Calculations on the (0001) surface of PtSb2(PO4)2(P2O7)2 in R-3 with band alignment in G0W0 (on r2SCAN's bands) yield an electron affinity by G0W0 at the most stable face of 8.20 eV.